DFT results

formula  case  theory  remark  stable charge state across the Si0.75Ge0.25 band gap [e]
As on Si's site with added H near the interface of SiO2 on Si0.75Ge0.25(001) strained to Si  3.5 Å deep in Si0.75Ge0.25, measured from interface 1  r²SCAN  one site in one model; shallow levels aren't counted; the passivant doesn't stay bonded at the defect; its depth differs with its charge  0.00